DFT results

monoclinic zirconium(IV) oxide in P21/c, N_O-Ta_Zr pair, charge -1, spin 1/2, on the O site with 4 Zr at a mean 2.21 Å, about C1 symmetry, nucleus: Zr with 7 O at 2.05 to 2.29 Å, 3.48 Å from the atom with the most spin; r²SCAN on HSE06 geometries (remark: not checked against measurements); e²qQ/h (⁹¹Zr) -20.6 MHz
hafnium zirconate (HfZrO4) in Pc, Sr_Hf-Ta_Hf pair, polar orthorhombic phase, Hf and Zr in alternate (001) planes, charge 0, spin 1/2, about C1 symmetry, nucleus: Zr with 7 O at 2.03 to 2.29 Å, 4.01 Å from the atom with the most spin; PBEsol on HSE06 geometries (remark: this charge is never the stable one); e²qQ/h (⁹¹Zr) 22.9 MHz; site spin magnetisation (Voronoi-cell integration) 0.010 electrons